a free-standing (001) film of 6 cation layers cut from polar orthorhombic (Pca21) HfO2, polar axis c, 1×2 cell, with 2 × (OH⁻ added on the positive face and H⁺ added on the negative face), doped with 1 Zr for Hf per 52 Å² cell, dopants in the outermost cation layer at the polarization's negative face
functional: r2SCAN+rVV10
remark: not checked against measurements
mean effective coordination number of Zr: 5.3
mean bond length of Zr: 2.088 Å
mean Bader charge of Zr: 2.62 e
mean change in the bond vectors far from the dopants: 0.00 Å

Ce-doped t-ZrO2 (P42/nmc, 3.12% Ce on cation sites), fully relaxed, single Zr31CeO64 SQS
functional: r2SCAN+rVV10
remark: not checked against measurements
Hill bulk modulus: 194 GPa
Hill shear modulus: 78 GPa

amorphous phase of In-Ga-Zn-O with 1:2:1 cation stoichiometry, O atom (bonded to 2 Ga and 1 Zn; 3.74 Å from the defect) at interstitial H (charge -1; as a hydroxyl; nearest metals Zn at 2.3 Å, Zn at 2.4 Å, Ga at 2.5 Å, In at 2.7 Å and In at 3.0 Å)
functional: LAK on r2SCAN geometries
remark: such values missed their lab check; a learned potential made the glass; metals trap two of the electrons, and in HSE06 such forms are almost never as stable as charge +1
quadrupole coupling C_Q of ¹⁷O: 5.17 MHz

an isolated pair of neutral Cl and Pd atoms, lowest electronic state found
functional: scalar-relativistic r2SCAN
energy of the next electron configuration found above the lowest (1.4 Å apart): 0.51 eV
energy of the next electron configuration found above the lowest (1.5 Å apart): 0.42 eV
energy of the next electron configuration found above the lowest (1.6 Å apart): 0.27 eV
energy of the next electron configuration found above the lowest (1.8 Å apart): 0.01 eV
energy of the next electron configuration found above the lowest (2 Å apart): 0.17 eV

isolated Al⁰–P⁰ atom pair, aluminum projectile, phosphorus target at rest, energies in the laboratory system, classical scattering by the repulsive branch of the lowest state identified
functional: scalar-relativistic r2SCAN
remark: not checked against measurements
nuclear stopping cross section (at 187 eV): 254 eV Å²
nuclear stopping cross section (at 561 eV): 406 eV Å²
nuclear stopping cross section (at 1871 eV): 627 eV Å²
nuclear stopping cross section (at 5613 eV): 745 eV Å²

clean ruthenium (0001) surface, reaction Ru(EtCp)(dmpd) → C14H19Ru* + H* (by C-H scission; Ru(EtCp)(dmpd) = (2,4-dimethylpentadienyl)(ethylcyclopentadienyl)ruthenium) at a full inhibitor layer of (dimethylamino)trimethylsilane (bound by SiMe3(NMe2) → SiC5H14N* + ½ H2; 1.9 per nm²), less one molecule per cell,, 1.57 nm² supercell, gas pressure 10 Pa
functional: transition-state theory on rev-vdW-DF2//r2SCAN+rVV10
remark: not checked against measurements; an unconfirmed saddle; with estimated vibrations
log10 of the net rate per site in s⁻¹, ignoring competing reactions (150 °C): 4.2
log10 of the net rate per site in s⁻¹, ignoring competing reactions (250 °C): 4.1
log10 of the net rate per site in s⁻¹, ignoring competing reactions (350 °C): 4.1

P in place of one Rh atom 2.3 Å below the Al/Rh-terminated RhAl(110) surface, P relaxes off the site
functional: r2SCAN+rVV10 on rescaled rev-vdW-DF2 geometries
remark: the same calculation in rev-vdW-DF2 missed its lab check on pure metals; metastable, as a structure with a displaced host atom lies lower
substitution energy (P taken from gaseous PH3 minus 3/2 H2, Rh returned to solid Rh): 2.86 eV
segregation energy (from the like site 4.3 Å deep, negative if this site is favored): -0.87 eV

removal of one chlorine atom from an isolated GeCl(NH2) molecule to leave Ge(NH2)
functional: CCSD(T)//ωB97X-D3(BJ)
remark: not checked against measurements
bond dissociation energy at 0 K: 4.14 eV

gas-phase dissociative electron attachment e⁻ + SiMe3(iPr) → SiMe3⁻ + iPr
functional: r2SCAN-D4//ωB97X-D3(BJ)
remark: not checked against measurements
thermochemical threshold energy at 0 K: 2.54 eV

gaseous IrMeCl⁺, triplet, cation of: chloro(methyl)iridium
functional: r2SCAN-D4//ωB97X-D3(BJ)
remark: the singlet is spin-contaminated, so the true gap is probably about twice this
electronic energy of the singlet relative to the triplet: 0.30 eV

Si, Co at a substitutional site (Co_Si), charge -1, spin 1, about Cs symmetry, nucleus: Si with 4 Si at 2.34 to 2.36 Å, 3.9 Å from the atom with the most spin
functional: r2SCAN on HSE06 geometries
remark: the isotropic part lacks core polarization
isotropic ²⁹Si hyperfine coupling a: -10.8 MHz
axial ²⁹Si hyperfine coupling b (A∥ = a + 2b): -1.59 MHz

bimolecular oxidative-addition reaction between MoI4(g) and SiH4(g) producing MoH(SiH3)I4(g)
functional: transition-state theory with Eckart tunneling on PW6B95-D3(BJ)//ωB97X-D3(BJ)
remark: the same calculation in ωB97M-V missed its lab check on rates; part of the path wasn't followed, so the barrier may be higher; needs a change of spin, so may be far slower; may be far slower at low pressure; a path in another spin may be far faster
log10 of the rate constant in cm³ molecule⁻¹ s⁻¹ (100 °C, singlet path, high-pressure limit): -34.1
log10 of the rate constant in cm³ molecule⁻¹ s⁻¹ (200 °C, singlet path, high-pressure limit): -29.6
log10 of the rate constant in cm³ molecule⁻¹ s⁻¹ (300 °C, singlet path, high-pressure limit): -26.6
log10 of the rate constant in cm³ molecule⁻¹ s⁻¹ (400 °C, singlet path, high-pressure limit): -24.5

non-crystalline InGaZnO4, Zn atom (neighbours O at 1.95, 1.98, 2.07 and 2.11 Å; H at 1.69 Å; nearest metal Zn at 2.72 Å; 1.69 Å from the defect) at interstitial H (charge 0; as H on metal; nearest metals Zn at 1.7 Å, Ga at 2.2 Å, Zn at 2.8 Å, Ga at 2.8 Å and Ga at 3.0 Å)
functional: DFT (r2SCAN)
remark: a learned potential made the glass; the isotropic part lacks core polarization; this form is never the stable one in HSE06
isotropic ⁶⁷Zn hyperfine coupling: -61.4 MHz
principal ⁶⁷Zn hyperfine value (smallest in size): -45.4 MHz
principal ⁶⁷Zn hyperfine value (middle in size): -57.4 MHz
principal ⁶⁷Zn hyperfine value (largest in size): -81.3 MHz

CH3NCHC adsorbed on Co/Si-terminated CoSi(100)
functional: rev-vdW-DF2
net Bader charge on the adsorbate: -1.59 e
work function change on adsorption (one adsorbate per 1.17 nm²): -0.62 eV
highest harmonic wavenumber of the adsorbate: 3001 cm-1

nitrogen vacancy point defect sitting on the 180° wall between polar domains, wall plane (10-10), in AlN with the wurtzite (B4) structure, IDB* (zigzag) domain wall, total defect charge q = +1, one per 185 Å² of wall area, no bowing or kinks during wall motion
functional: PBEsol on r2SCAN+rVV10 geometries
remark: not checked against measurements
barrier for the same area of wall without the defect: 5.594 eV

a free-standing (001) film of 6 cation layers cut from polar orthorhombic (Pca21) Hf0.5Zr0.5O2, polar axis c, Hf and Zr in alternate planes, 1×2 cell, with 2 × (OH⁻ added on the positive face and H⁺ added on the negative face), doped with 2 La for Hf and 1 O vacancy per 53 Å² cell, dopants in the outermost cation layer at the polarization's negative face
functional: LDA on r2SCAN+rVV10 geometries
remark: not checked against measurements; sensitive to the arrangement of H
change on doping in the vacuum-level step (polarization's positive face minus polarization's negative face): 0.34 eV

bare (100) face of TiN, pentanenitrile adsorbed, 1.16 nm² periodic slab model
functional: transition-state theory on rev-vdW-DF2//r2SCAN+rVV10
remark: not checked against measurements
Arrhenius activation energy of molecular desorption (250 °C): 0.83 eV
log10 of the rate constant of molecular desorption in s⁻¹ (150 °C): 7.7
log10 of the rate constant of molecular desorption in s⁻¹ (250 °C): 9.6
log10 of the rate constant of molecular desorption in s⁻¹ (350 °C): 10.8
log10 of the rate constant of molecular desorption in s⁻¹ (450 °C): 11.7

isolated N⁰–Mg⁰ atom pair, most stable electronic state found within the spin-unrestricted approach
functional: scalar-relativistic Hartree-Fock
remark: unlike r2SCAN's
net number of unpaired spins (1.8 Å apart): 3

Mo native oxide, modeled as a-MoO3 with 4.1 OH/nm², reaction O-H* + MoCl5 → O-MoCl4* + HCl at a full inhibitor layer of aniline (bound by aniline + OH* → C6H6N* + H2O; 2.7 per nm²), less one molecule per cell,, 1.46 nm² periodic slab model
functional: r2SCAN+rVV10
remark: not checked against measurements; one patch of a glass that a learned potential made
reaction energy (from the separated reactants to the adsorbed products): -1.22 eV

bimolecular gas-phase addition step SiH4 + VOCl3 → V(SiH3)(OH)Cl3
functional: PW6B95-D3(BJ)//ωB97X-D3(BJ)
remark: not checked against measurements
activation enthalpy at 298 K (from separated reactants, singlet path): 159.3 kJ/mol

beta-Si3N4, Ti on the Si site paired with H in an interstitial position (Ti_Si–H_i), charge 0, spin 1/2, about Cs symmetry, nucleus: Si with 4 N at 1.67 to 1.74 Å, 3.2 Å from the atom with the most spin
functional: hybrid DFT (HSE06)
net spin on the atom (in its Voronoi cell): 0.007 electrons
net s spin on the atom (in its PAW sphere): 0.003 electrons
net p spin on the atom (in its PAW sphere): 0.004 electrons

freestanding (011)-oriented ZrO2 thin film 4 cation layers thick, cut from the ferroelectric orthorhombic Pca2_1 phase, bulk P ∥ c, clean slab, +/− faces set by P as cut
functional: r2SCAN+rVV10
remark: not checked against measurements; the film left that phase as it relaxed, and what it became depends on the search
spacing between cation layers 1 and 2 (counted from the polarization's positive face): 1.079 Å
spacing between cation layers 2 and 3 (counted from the polarization's positive face): 2.644 Å
spacing between cation layers 3 and 4 (counted from the polarization's positive face): 1.078 Å

Ga1 N1, P on the N site paired with P on the N site (P_N–P_N), defect charge of +2
functional: DFT (r2SCAN)
Bader charge of Ga (one atom 1.9 Å from the defect's centre): 1.31 e
Bader charge of Ga (mean over 4 atoms 2.7 Å from the defect's centre): 1.48 e
Bader charge of N (mean over 2 atoms 2.9 Å from the defect's centre): -1.59 e
Bader charge of N (mean over 2 atoms 3.1 Å from the defect's centre): -1.57 e
Bader charge of N (mean over 2 atoms 3.5 Å from the defect's centre): -1.60 e
Bader charge of Ga (mean over 2 atoms 3.6 Å from the defect's centre): 1.50 e

A-type La2O3, F on the O site (F_O), charge 0, spin 1/2, on the O site with 6 La at a mean 2.73 Å, about C3v symmetry, nucleus: O with 4 La at 2.33 to 2.46 Å, 2.46 Å from the atom with the most spin, mean of 3 alike
functional: PBEsol on HSE06 geometries
remark: this charge is never the stable one; the defect's images may have set the spin's place; the sign means little, as η is near 1
quadrupole coupling eQVzz/h of ¹⁷O: 0.88 MHz

wurtzite CoO(0001) with 5.7 bridging OH per nm² (a model of cobalt's native oxide), reaction Ru(EtCp)2 → C14H17Ru* + H* (by C-H scission; Ru(EtCp)2 = bis(ethylcyclopentadienyl)ruthenium) at a full inhibitor layer of butanethiol (bound by BuSH + OH* → C4H9S* + H2O; 5.7 per nm²), less one molecule per cell,, 1.40 nm² cell
functional: optB88-vdW//r2SCAN+rVV10
remark: not checked against measurements; from a constrained structure, not a true saddle; this method nearly closes the oxide's gap
transition-state energy (relative to the separated reactants): 2.52 eV
activation barrier (from the adsorbed state): 3.33 eV
shift of the transition-state energy by the inhibitor (inhibited less uninhibited surface, each at its best site): 2.55 eV

a shorted capacitor of polar (Pca21) Hf0.5Zr0.5O2 (111) between Ru(0001) electrodes, 6 cation planes thick, ordered alloy, hcp Ru strained to fit the film, abrupt single-domain model, polarization counted from cubic fluorite, with 1/2 F added for each outermost cation at its top interface, polarized toward the top interface, planes counted from the interface that the polarization points away from
functional: r2SCAN+rVV10
remark: not checked against measurements
mean cation Bader charge in cation plane 1: 2.57 e
mean cation Bader charge in cation plane 2: 2.67 e
mean cation Bader charge in cation plane 3: 2.67 e
mean cation Bader charge in cation plane 4: 2.67 e
mean cation Bader charge in cation plane 5: 2.67 e
mean cation Bader charge in cation plane 6: 2.59 e

Ti in P63/mmc, no. 194, F in an interstitial position (F_i), ground-state site, F–Ti coordination number 6, fluorine uptake from HF with H2 evolution
functional: DFT (r2SCAN)
remark: not checked against measurements
solution energy (without zero-point energy): -1.15 eV
solution energy (with zero-point energy): -1.20 eV

a 3-atom Pt cluster on bare WC(0001), ending in W, lowest heaped or upright form
functional: r2SCAN+rVV10
shortest Pt-Pt distance within the cluster: 2.49 Å
shortest distance to a surface W atom: 2.54 Å
net Bader charge on the cluster: -1.67 e
net Hirshfeld spin moment on the cluster: 0.0 μB
adhesion energy against the free cluster frozen in this shape (positive if bound): 11.16 eV

a-MoO3 (4.1 OH/nm², model of Mo native oxide) vs. a-SiO2 (4.1 OH/nm²), initial uptake of HfCl4 after the inhibitor butylphosphonic acid (100 Pa; a full layer wherever it stays), precursor pressure of 10 Pa
functional: transition-state theory on r2SCAN+rVV10 (no better than guessing on published processes)
remark: this method missed its lab check on sticking probabilities; first steps on ideal surfaces, not a film's selectivity; one patch of a glass that a learned potential made; the slab has a lower form; this approach missed its lab check on selectivity; uptake on SiO2 may be too high; uptake on oxidised Mo is rough
log10 of the uptake rate on oxidised Mo over that on SiO2 (150 °C): 0.0
log10 of the uptake rate on oxidised Mo over that on SiO2 (250 °C): 0.0
log10 of the uptake rate on oxidised Mo over that on SiO2 (350 °C): 0.0

dissociation of adsorbed NHNH into adsorbed NHN and H on W(110)
functional: non-spin-polarized r2SCAN+rVV10//rev-vdW-DF2
remark: the same calculation in rev-vdW-DF2 missed its lab check; these minima needn't be the lowest
forward barrier from the local minimum just before the transition state: 1.196 eV
reverse barrier from the local minimum just after the transition state: 1.710 eV

Si dangling bond back-bonded to two O atoms and one Si atom near the SiO2/Si0.75Ge0.25(110) interface (Si0.75Ge0.25 strained to Si), 1.4 Å into the amorphous SiO2 from interface 1, total charge +1, reaction: Si-H + H in a bond of the channel → bare Si + H2
functional: HISS
remark: one path at one site in one model; the same calculation in HSE06 missed its lab check
forward barrier: 1.61 eV
reverse barrier: 1.36 eV
reaction energy (final less initial state): 0.25 eV

a-InZnO (In:Zn = 1:2), O atom (bonded to 2 In and 2 Zn; 3.10 Å from the defect) at interstitial H (charge -1; as a hydroxyl; nearest metals Zn at 2.4 Å, Zn at 2.5 Å, In at 2.6 Å, In at 2.6 Å and In at 2.8 Å)
functional: HSE06 on r2SCAN geometries
remark: such values missed their lab check; a learned potential made the glass; it may ionize in a larger cell; metals trap two of the electrons, and in HSE06 such forms are almost never as stable as charge +1; includes a lasting rearrangement of the glass
quadrupole coupling C_Q of ¹⁷O: 3.42 MHz